## clean TiN(100) vs. amorphous Si3N4 (4.3 NH2/nm², 4.3 NH/nm²), initial uptake of tricarbonyl(1,3-cyclohexadiene)ruthenium after the inhibitor butanethiol (100 Pa; a full layer wherever it stays), precursor supplied at 10 Pa
transition-state theory on rev-vdW-DF2//r2SCAN+rVV10 (no better than guessing on published processes) results
remark: this method missed its lab check on sticking probabilities; first steps on ideal surfaces, not a film's selectivity; one patch of a glass that a learned potential made; the slab has a lower form; this approach missed its lab check on selectivity; uptake on TiN(100) is rough
lg of the uptake rate on TiN(100) relative to that on Si3N4, at 150 °C: -52.0
lg of the uptake rate on TiN(100) relative to that on Si3N4, at 250 °C: -42.3
lg of the uptake rate on TiN(100) relative to that on Si3N4, at 350 °C: -35.7